Computed values

PET-OMAD-S (machine-learned potential) gives Ga5BN6 (P3m1) a VRH shear modulus G of 64.25 GPa, a Young's modulus (Voigt–Reuss–Hill average) of 173.9 GPa, an elastic constant C11 of 265.1 GPa, an elastic constant C12 of 205.7 GPa, an elastic constant C13 of 99.04 GPa and an elastic constant C33 of 440.4 GPa.

PET-OMAD-S (machine-learned potential) gives ZnZrTa (Cmme) a VRH shear modulus G of 22.50 GPa, a Young's modulus (Voigt–Reuss–Hill average) of 63.31 GPa, a Poisson's ratio νH in the Hill approximation of 0.407, a longitudinal sound speed in the polycrystalline material of 3.685 km s⁻¹, a vt (polycrystal) of 1.461 km s⁻¹ and a Debye temperature from elastic constants of 189.0 K.

PET-OMAD-S (machine-learned potential) gives In4Sb3As (Pm-3m) a VRH shear modulus G of 16.07 GPa, a Young's modulus (Voigt–Reuss–Hill average) of 43.95 GPa, a highest zone-center phonon frequency of the computed cell of 148.6 cm^-1 and a Poisson's ratio νH in the Hill approximation of 0.367.

PET-OMat-S (machine-learned potential) predicts that WCo3AlCu (I4/mmm) has a VRH shear modulus G of 82.40 GPa, a Young's modulus (Voigt–Reuss–Hill average) of 216.1 GPa, a highest zone-center phonon frequency of the computed cell of 330.9 cm^-1, a ΔE_mix vs. P4/mmm WCo3Al2 and P4/mmm WCo3Cu2 of 1.204 meV atom⁻¹, a Poisson's ratio νH in the Hill approximation of 0.311 and a longitudinal sound speed in the polycrystalline material of 5.381 km s⁻¹.

DFT-LDA gives HgCdZn2Se4 (Pmm2) a VRH shear modulus G of 21.52 GPa, a Young's modulus (Voigt–Reuss–Hill average) of 58.01 GPa, a Poisson's ratio νH in the Hill approximation of 0.348, a longitudinal sound speed in the polycrystalline material of 3.798 km s⁻¹, a vt (polycrystal) of 1.835 km s⁻¹ and a Debye temperature from elastic constants of 210.9 K.

DFT (PBEsol) gives CaSc2ZrO6 (R-3) a VRH shear modulus G of 61.80 GPa, a Young's modulus (Voigt–Reuss–Hill average) of 155.8 GPa, an elastic constant C11 of 292.5 GPa, an elastic constant C12 of 98.04 GPa and an elastic constant C13 of 42.24 GPa.

MACE-MPA-0+D3(BJ) (machine-learned potential) gives Mg3HfTi2Ir3Ga3 (Imm2) a VRH shear modulus G of 59.68 GPa, a Young's modulus (Voigt–Reuss–Hill average) of 161.8 GPa, a highest zone-center phonon frequency of the computed cell of 380.8 cm^-1, a ΔE_mix vs. F-43m MgTiIrGa and F-43m MgHfIrGa of 0.151 meV atom⁻¹, a Poisson's ratio νH in the Hill approximation of 0.355 and a longitudinal sound speed in the polycrystalline material of 5.062 km s⁻¹.

PET-MAD-S 1.6+D3(BJ) (machine-learned potential) gives Mg2Cd2SSe3 (P3m1) a VRH shear modulus G of 16.75 GPa, a Young's modulus (Voigt–Reuss–Hill average) of 45.44 GPa, an elastic constant C11 of 76.71 GPa, an elastic constant C12 of 43.54 GPa, an elastic constant C13 of 38.26 GPa and an elastic constant C33 of 79.60 GPa.

DFT (PBEsol) gives Cd4S2SeTe (P-4m2) a VRH shear modulus G of 15.60 GPa, a Young's modulus (Voigt–Reuss–Hill average) of 42.61 GPa, an elastic constant C11 of 81.02 GPa, an elastic constant C12 of 32.76 GPa and an elastic constant C13 of 46.54 GPa.

PET-OMat-S (machine-learned potential) predicts that NbMo2C2N (Amm2) has a VRH shear modulus G of 212.0 GPa, a Young's modulus (Voigt–Reuss–Hill average) of 524.5 GPa, a Poisson's ratio νH in the Hill approximation of 0.237, a longitudinal sound speed in the polycrystalline material of 8.580 km s⁻¹, a vt (polycrystal) of 5.036 km s⁻¹ and a Debye temperature from elastic constants of 754.5 K.

PET-OMat-S (machine-learned potential) gives BaSrCa2Li (P4/mmm) a VRH shear modulus G of 6.81 GPa, a Young's modulus (Voigt–Reuss–Hill average) of 17.35 GPa, an elastic constant C11 of 25.48 GPa, an elastic constant C12 of 7.31 GPa, an elastic constant C13 of 6.46 GPa and an elastic constant C33 of 24.20 GPa.

DFT (PBEsol) predicts that SrBaF4 (R-3m) has a VRH shear modulus G of 28.75 GPa, a Young's modulus (Voigt–Reuss–Hill average) of 75.53 GPa, an elastic constant C11 of 103.2 GPa, an elastic constant C12 of 49.14 GPa and an elastic constant C13 of 48.98 GPa.

MACE-MPA-0 (machine-learned potential) predicts that CaAgO2 (C2/m) (remark: doubtful) has a VRH shear modulus G of 26.57 GPa, a Young's modulus (Voigt–Reuss–Hill average) of 72.33 GPa, a highest zone-center phonon frequency of the computed cell of 415.6 cm^-1, a Poisson's ratio νH in the Hill approximation of 0.361, a longitudinal sound speed in the polycrystalline material of 4.755 km s⁻¹ and a vt (polycrystal) of 2.217 km s⁻¹.

PET-OMAD-S (machine-learned potential) gives Sn6SiGe3 (R3m) a VRH shear modulus G of 21.75 GPa, a Young's modulus (Voigt–Reuss–Hill average) of 56.61 GPa, an elastic constant C11 of 80.28 GPa, an elastic constant C12 of 32.02 GPa, an elastic constant C13 of 28.52 GPa and an elastic constant C33 of 88.91 GPa.

MACE-MPA-0 (machine-learned potential) gives ScHfIrCu (F-43m) a VRH shear modulus G of 52.29 GPa, a Young's modulus (Voigt–Reuss–Hill average) of 140.4 GPa, an elastic constant C11 of 204.3 GPa, an elastic constant C12 of 120.0 GPa, an elastic constant C44 of 60.38 GPa and a Poisson's ratio νH in the Hill approximation of 0.342.

DFT (PBEsol) predicts that Ca2MgNBi (P4/mmm) has a VRH shear modulus G of 51.39 GPa, a Young's modulus (Voigt–Reuss–Hill average) of 121.6 GPa, an elastic constant C11 of 128.5 GPa, an elastic constant C12 of 17.48 GPa, an elastic constant C13 of 40.77 GPa and an elastic constant C33 of 122.2 GPa.

PET-MAD-S 1.6 (machine-learned potential) predicts that Cu2Sn2AsBiSb2 (C2) has a VRH shear modulus G of 14.60 GPa, a Young's modulus (Voigt–Reuss–Hill average) of 39.92 GPa, a Poisson's ratio νH in the Hill approximation of 0.367, a longitudinal sound speed in the polycrystalline material of 3.252 km s⁻¹, a vt (polycrystal) of 1.489 km s⁻¹ and a Debye temperature from elastic constants of 164.3 K.

PET-OMAD-S (machine-learned potential) gives RbLaO2 (R-3m) a VRH shear modulus G of 60.06 GPa, a Young's modulus (Voigt–Reuss–Hill average) of 147.0 GPa, an elastic constant C11 of 180.2 GPa, an elastic constant C12 of 50.57 GPa, an elastic constant C13 of 12.26 GPa and an elastic constant C33 of 294.6 GPa.

MACE-MPA-0 (machine-learned potential) gives Mg2CdNd (Fm-3m) a VRH shear modulus G of 28.19 GPa, a Young's modulus (Voigt–Reuss–Hill average) of 69.01 GPa, an elastic constant C11 of 69.22 GPa, an elastic constant C12 of 27.90 GPa, an elastic constant C44 of 34.72 GPa and a highest zone-center phonon frequency of the computed cell of 213.0 cm^-1.

DFT-LDA predicts that Na2AsPS4 (P1) has a VRH shear modulus G of 10.56 GPa, a Young's modulus (Voigt–Reuss–Hill average) of 27.71 GPa, a highest zone-center phonon frequency of the computed cell of 500.9 cm^-1, a Poisson's ratio νH in the Hill approximation of 0.311, a longitudinal sound speed in the polycrystalline material of 3.738 km s⁻¹ and a vt (polycrystal) of 1.956 km s⁻¹.

PET-OMat-S (machine-learned potential) predicts that Zr3CoNi2Si3 (P-62m) has a VRH shear modulus G of 79.16 GPa, a Young's modulus (Voigt–Reuss–Hill average) of 202.9 GPa, an elastic constant C11 of 244.9 GPa, an elastic constant C12 of 84.18 GPa, an elastic constant C13 of 125.0 GPa and an elastic constant C33 of 237.3 GPa.

DFT (PBEsol) predicts that delafossite copper(I) gallium oxide (R-3m) has a VRH shear modulus G of 61.77 GPa, a Young's modulus (Voigt–Reuss–Hill average) of 164.9 GPa, an elastic constant C11 of 242.8 GPa, an elastic constant C12 of 86.74 GPa and an elastic constant C13 of 107.0 GPa.

PET-OMAD-S (machine-learned potential) predicts that WNi2 (Immm) has a VRH shear modulus G of 118.0 GPa, a Young's modulus (Voigt–Reuss–Hill average) of 307.0 GPa, a Poisson's ratio νH in the Hill approximation of 0.300, a longitudinal sound speed in the polycrystalline material of 5.465 km s⁻¹, a vt (polycrystal) of 2.919 km s⁻¹ and a Debye temperature from elastic constants of 423.6 K.

MACE-MPA-0 (machine-learned potential) gives RuCu3 (P-6m2) a VRH shear modulus G of 58.11 GPa, a Young's modulus (Voigt–Reuss–Hill average) of 155.3 GPa, an elastic constant C11 of 251.1 GPa, an elastic constant C12 of 144.5 GPa, an elastic constant C13 of 97.90 GPa and an elastic constant C33 of 249.2 GPa.